DFT results

At the PBEsol+SOC level, LaIrIn₅ intermetallic (#123) shows a plasma frequency of 4.4 eV, a Fermi velocity vF (rms) of 0.71 ×10⁶ m/s, a N_↑(EF) + N_↓(EF) of 0.35 per eV per atom, a total e–ph coupling constant of 0.27, a transport EPC parameter of 0.27 and an energy below which phonons contribute 50% of the transport coupling constant λtr of 11 meV. According to PBEsol+SOC, Li3Hg (Fm-3m) has a plasma frequency of 6.3 eV, a Fermi velocity vF (rms) of 0.78 ×10⁶ m/s, a logarithmic average phonon frequency ω_log of 7.5 meV, an Allen–Dynes root-mean-square phonon frequency ω2 of 18 meV, a λ⟨ω²⟩ of 240 meV² and a phonon energy at which the cumulative electron-phonon coupling λ(ω) reaches half its total of 5.2 meV. At the r²SCAN level, calcium rhodium boride (Ca₃Rh₈B₆) (#69) shows a plasma frequency of 3.4 eV, a Fermi velocity vF (rms) of 0.46 ×10⁶ m/s, a N_↑(EF) + N_↓(EF) of 0.27 per eV per atom, a total e–ph coupling constant of 0.34, a transport EPC parameter of 0.30 and an energy below which phonons contribute 50% of the transport coupling constant λtr of 21 meV. According to r²SCAN, Pd₂AgBi intermetallic (#225) has a plasma frequency of 5.9 eV, a Fermi velocity vF (rms) of 0.84 ×10⁶ m/s, a N_↑(EF) + N_↓(EF) of 0.34 per eV per atom, a total e–ph coupling constant of 0.60, a transport EPC parameter of 0.71 and an energy below which phonons contribute 50% of the transport coupling constant λtr of 5.4 meV. At the r²SCAN level, hafnium nickel arsenide (HfNi₄As₂) (#136) shows a plasma frequency of 3.4 eV, a Fermi velocity vF (rms) of 0.26 ×10⁶ m/s, a N_↑(EF) + N_↓(EF) of 0.88 per eV per atom, a total e–ph coupling constant of 0.45, a transport EPC parameter of 0.47 and an energy below which phonons contribute 50% of the transport coupling constant λtr of 15 meV. At the PBEsol+SOC level, Ca₂Pt₂Cd intermetallic (#71) shows a plasma frequency of 4.6 eV, a Fermi velocity vF (rms) of 0.65 ×10⁶ m/s, a N_↑(EF) + N_↓(EF) of 0.42 per eV per atom, a total e–ph coupling constant of 0.23, a transport EPC parameter of 0.22 and an energy below which phonons contribute 50% of the transport coupling constant λtr of 10 meV. According to r²SCAN, lanthanum copper silicide (LaCu₂Si₂) (#139) has a plasma frequency of 5.0 eV, a Fermi velocity vF (rms) of 0.76 ×10⁶ m/s, a N_↑(EF) + N_↓(EF) of 0.28 per eV per atom, a total e–ph coupling constant of 0.29, a transport EPC parameter of 0.30 and an energy below which phonons contribute 50% of the transport coupling constant λtr of 16 meV. According to r²SCAN, rhenium arsenide (Re₃As₇) (#229) has a plasma frequency of 1.7 eV, a Fermi velocity vF (rms) of 0.16 ×10⁶ m/s, a N_↑(EF) + N_↓(EF) of 0.73 per eV per atom, a total e–ph coupling constant of 1.31, a transport EPC parameter of 1.27 and an energy below which phonons contribute 50% of the transport coupling constant λtr of 14 meV. According to PBEsol+SOC, palladium telluride (Pd₃Te₂) (#63) has a Drude plasma frequency in the a direction of 4.8 eV, a plasma frequency along the b axis of 3.2 eV and a c-axis plasma frequency of 5.1 eV. According to r²SCAN, calcium copper germanide (CaCu₂Ge₂) (#139) has a plasma frequency of 6.0 eV, a Fermi velocity vF (rms) of 0.90 ×10⁶ m/s, a N_↑(EF) + N_↓(EF) of 0.29 per eV per atom, a total e–ph coupling constant of 0.31, a transport EPC parameter of 0.31 and an energy below which phonons contribute 50% of the transport coupling constant λtr of 16 meV. According to r²SCAN, D022 TaNi3 (I4/mmm) has a plasma frequency of 4.3 eV, a Fermi velocity vF (rms) of 0.49 ×10⁶ m/s, a N_↑(EF) + N_↓(EF) of 0.37 per eV per atom, a total e–ph coupling constant of 0.16, a transport EPC parameter of 0.17 and an energy below which phonons contribute 50% of the transport coupling constant λtr of 21 meV. According to r²SCAN, La3SnTe2 (Immm) has a plasma frequency of 3.2 eV, a Fermi velocity vF (rms) of 0.60 ×10⁶ m/s, a logarithmic average phonon frequency ω_log of 12 meV, an Allen–Dynes root-mean-square phonon frequency ω2 of 13 meV, a λ⟨ω²⟩ of 35 meV² and a phonon energy at which the cumulative electron-phonon coupling λ(ω) reaches half its total of 14 meV.